bare W(110) versus amorphous HfO2 with 6.7 OH per nm², initial uptake of tetrakis(dimethylamido)hafnium after the inhibitor iodoethane (100 Pa; a layer with a one-molecule gap in each cell wherever it stays), precursor at 10 Pa; transition-state theory on rev-vdW-DF2//r²SCAN+rVV10 (no better than guessing on published processes) (remark: this method missed its lab check on sticking probabilities; first steps on ideal surfaces, not a film's selectivity; one patch of a glass that a learned potential made; this approach missed its lab check on selectivity; uptake on HfO2 may be too low; uptake on W(110) may be too high); log10 of the uptake rate on W(110) over that on HfO2 (150 °C): -9.6; log10 of the uptake rate on W(110) over that on HfO2 (250 °C): -9.8; log10 of the uptake rate on W(110) over that on HfO2 (350 °C): -9.8